Calculated properties

Crystal & Space group & Method & Bulk modulus [GPa] \\
\hline
MgY3O & Pm-3m & N12 & 75 \\
Mo4ZnSiC2 & P-6m2 & PET-MAD-S 1.6 (machine-learned potential) & 186 \\
CsK2Br3 & P-3m1 & PBEsol & 14 \\
Ca2IrPt3 & R-3m & PBEsol & 161 \\
K2YO6Br & Fm-3m & MACE-MPA-0 (machine-learned potential) & 103 \\
Na2PtBr6 & R-3 & PET-MAD-S 1.6+D3(BJ) (machine-learned potential) & 19 \\
Ni3Ag2AuIn6 & R-3 & PBEsol & 92 \\
Ga3AlN3P & P3m1 & HSE06 & 151 \\